| Formula | Space group | Theory | Result |
|---|---|---|---|
| BaBO$_2$Cl | P2$_1$, No. 4 | r2SCAN+rVV10 | formation energy from the elements -2.96 eV/atom |
| Sr$_3$CaTiO$_6$ | R$\bar{3}$c, No. 167 | r2SCAN | formation energy from the elements -3.23 eV/atom |
| MnWO3F3 | P1 | r2SCAN+U | B$_0$ 35 GPa |
| AcCoO3 | R-3c | r2SCAN+U | formation energy from the elements -2.54 eV/atom |